According to scalar-relativistic r2SCAN, a pair of neutral O and Y atoms in vacuum (lowest state found, positive when the dipole vector (− to +) points toward Y) has a dipole moment at R = 0.15 Å of 0.83 D, a dipole moment at R = 0.2 Å of 0.75 D, a dipole moment at R = 0.25 Å of -0.06 D, a dipole moment at R = 0.3 Å of 0.09 D, a dipole moment at R = 0.35 Å of 0.08 D and a dipole moment at R = 0.4 Å of 0.43 D. At the ωB97M-V without VV10//ωB97X-D3(BJ) level, gaseous GaCl(OiPr) (name: chloro(isopropoxo)gallium) shows a μ_tot of 3.43 D. At the ωB97M-V without VV10//ωB97X-D3(BJ) level, gaseous ZrCl3(NEt2) (name: trichloro(diethylamido)zirconium) shows a μ_tot of 4.11 D. According to ωB97M-V without VV10//ωB97X-D3(BJ), gaseous Cu(N2) (name: (dinitrogen)copper) has a μ_tot of 0.27 D. At the scalar-relativistic r2SCAN level, a pair of neutral Ca and Sc atoms in vacuum (lowest state found, positive when the dipole vector (− to +) points toward Sc) shows a dipole moment at R = 1.8 Å of -1.10 D, a dipole moment at R = 2 Å of -2.88 D, a dipole moment at R = 2.2 Å of -2.33 D, a dipole moment at R = 2.4 Å of -1.48 D, a dipole moment at R = 2.6 Å of 0.05 D and a dipole moment at R = 2.8 Å of -0.25 D. At the PBE0-D3(BJ) level, gaseous HfCl4(NH3) shows a dipole moment of the molecule, μ of 5.49 D, a highest occupied molecular orbital eigenvalue, ε_HOMO of -8.86 eV, a calculated HOMO–LUMO gap of 7.17 eV, a ZPVE of 114.8 kJ mol⁻¹, a standard molar entropy S°_m(298 K) of 427 J/(mol K) and an ω of the strongest IR band (harmonic) of 369 cm^-1. According to PBE0-D3(BJ), gaseous ScCl3 has a dipole moment of the molecule, μ of 0.01 D, a highest occupied molecular orbital eigenvalue, ε_HOMO of -9.26 eV, a calculated HOMO–LUMO gap of 6.06 eV, a ZPVE of 9.4 kJ mol⁻¹, a standard molar entropy S°_m(298 K) of 330 J/(mol K) and an ω of the strongest IR band (harmonic) of 481 cm^-1. At the ωB97M-V without VV10//ωB97X-D3(BJ) level, gaseous SnOBr (name: bromooxotin) shows a μ_tot of 3.17 D. According to PBE0-D3(BJ), gaseous Zn(acac)2(C2H4) (acac: acetylacetonato) has a dipole moment of the molecule, μ of 0.12 D, a highest occupied molecular orbital eigenvalue, ε_HOMO of -6.60 eV, a calculated HOMO–LUMO gap of 5.36 eV, a ZPVE of 729.2 kJ mol⁻¹, a standard molar entropy S°_m(298 K) of 661 J/(mol K) and an ω of the strongest IR band (harmonic) of 1646 cm^-1. According to scalar-relativistic r2SCAN, a pair of neutral Y and Tc atoms in vacuum (lowest state found, positive when the dipole vector (− to +) points toward Tc) has a dipole moment at R = 1.3 Å of -0.12 D, a dipole moment at R = 1.4 Å of -0.64 D, a dipole moment at R = 1.5 Å of -1.20 D, a dipole moment at R = 1.6 Å of -1.75 D, a dipole moment at R = 1.8 Å of -2.50 D and a dipole moment at R = 2 Å of -2.56 D. According to ωB97X-D3(BJ), gaseous MoH(O)(OH)Br2 has a μ_tot of 2.37 D. At the ωB97X-D3(BJ) level, gaseous Ta(CH3C(CH2)(CH3)N)(N(CH3)2)3 shows a μ_tot of 1.90 D. At the scalar-relativistic r2SCAN level, a pair of neutral C and Zn atoms in vacuum (lowest state found, positive when the dipole vector (− to +) points toward Zn) shows a dipole moment at R = 0.4 Å of -1.05 D, a dipole moment at R = 0.45 Å of -0.02 D, a dipole moment at R = 0.5 Å of -1.19 D, a dipole moment at R = 0.6 Å of -1.69 D, a dipole moment at R = 0.7 Å of -1.54 D and a dipole moment at R = 0.8 Å of 0.60 D. At the scalar-relativistic r2SCAN level, a pair of neutral V and Tc atoms in vacuum (lowest state found, positive when the dipole vector (− to +) points toward Tc) shows a dipole moment at R = 0.25 Å of 3.85 D, a dipole moment at R = 0.3 Å of 1.14 D, a dipole moment at R = 0.35 Å of 0.94 D, a dipole moment at R = 0.4 Å of -0.80 D, a dipole moment at R = 0.45 Å of -2.77 D and a dipole moment at R = 0.5 Å of -4.26 D. According to scalar-relativistic r2SCAN, an isolated pair of neutral K and Hf atoms (lowest electronic state found, positive if the Hf end is positive) has a dipole moment at R = 0.3 Å of -1.44 D, a dipole moment at R = 0.35 Å of -2.75 D, a dipole moment at R = 0.4 Å of -1.15 D, a dipole moment at R = 0.45 Å of -2.30 D, a dipole moment at R = 0.5 Å of -2.44 D and a dipole moment at R = 0.6 Å of -1.10 D. According to scalar-relativistic r2SCAN, a pair of neutral Na and La atoms in vacuum (lowest state found, positive when the dipole vector (− to +) points toward La) has a dipole moment at R = 0.5 Å of 0.13 D, a dipole moment at R = 0.6 Å of 4.51 D, a dipole moment at R = 0.7 Å of 5.81 D, a dipole moment at R = 0.8 Å of 3.62 D, a dipole moment at R = 0.9 Å of 4.08 D and a dipole moment at R = 1 Å of 4.06 D.